Calculated properties

When the first intermediate in the aqueous cleavage of the Ge-Ge bond of Ge(GeH3)(OH)2-GeH3 (a cluster model of germanium) by F⁻ (4 further explicit waters, etchant at 1 mol/L, associative path; at this point: adduct) is calculated with ωB97M-V/SMD//B3LYP-D4, the Wiberg bond order (WBO) of the germanium–germanium bond to the leaving group is 0.93, the charge of the central Ge in Knizia's intrinsic atomic orbital scheme is 0.95 e, the IAO partial charge of the leaving germanium atom is 0.23 e and the new-bond Ge–F Wiberg index is 0.25.